Computed values

When TaNb₂Se₆H₃ (Cc) is calculated with B1WC (remark: doubtful: it includes the strain energy of another functional's geometry), the energy relative to the Cm ordering with 67% unlike pairs is -0.061 meV atom⁻¹. We ran r2SCAN on Cd2Zn3SeSTe3 (Cm) and found that its energy relative to the Cm ordering with 67% unlike pairs is -9.624 meV atom⁻¹. When Ag2CdSnSTe3 (Cc) is calculated with MS-B86bl (remark: doubtful: it includes the strain energy of another functional's geometry), the energy relative to the Cm ordering with 67% unlike pairs is 1.077 meV atom⁻¹. When FeNb₂S₆ (Cc) is calculated with PBEsol (remark: doubtful: it includes the strain energy of another functional's geometry), the energy relative to the Cm ordering with 67% unlike pairs is 43.77 meV atom⁻¹. We ran MACE-MPA-0 (machine-learned potential) on CuHg₂GaSe₃S (Cm) (ordered, space group Cm, 50% unlike pairs) and found that its energy relative to the Cm ordering with 67% unlike pairs is -1.102 meV atom⁻¹. When Fe₃Co₆Ni₂Pd₄ (P1) is calculated with PET-OMat-S (machine-learned potential), the energy relative to the Cm ordering with 67% unlike pairs is -0.243 meV atom⁻¹. When Ag₂HgSiSeTe₃ (Cm) (ordered, space group Cm, 50% unlike pairs) is calculated with r2SCAN, the energy relative to the Cm ordering with 67% unlike pairs is 86.75 meV atom⁻¹. We ran r2SCAN on Li₂HgSiS₃Se (Cc) and found that its energy relative to the Cm ordering with 67% unlike pairs is 9.575 meV atom⁻¹. When CuAg₂NbS₃Te (Cm) (ordered, space group Cm, 50% unlike pairs) is calculated with WC (remark: doubtful: it includes the strain energy of another functional's geometry), the energy relative to the Cm ordering with 67% unlike pairs is 11.65 meV atom⁻¹. When Mg₂AgGaTe₃Se (P1) is calculated with HSE06, the energy relative to the Cm ordering with 67% unlike pairs is 9.512 meV atom⁻¹.